| Crystal | Case | Functional | Remark | Result |
|---|---|---|---|---|
| Fe-doped tetragonal (P42/nmc) HfO2 with Fe on 6.25% of cation sites and compensating vacancies on 1.56% of O sites | stress-free, one quasi-random Hf30Fe2O63 cell | r2SCAN | not checked against measurements; the tetragonal cell is distorted, and is tetragonal only on average | ε_∞ (mean) 4.76 |
| gaseous Ga(tBu-dad)I2 | from the crystal with space group P21, 2 formula units per primitive cell | rev-vdW-DF2 | - | total dipole moment μ_tot 5.00 D; mean Ga–I bond distance 2.543 Å; mean Ga–N bond distance 1.963 Å |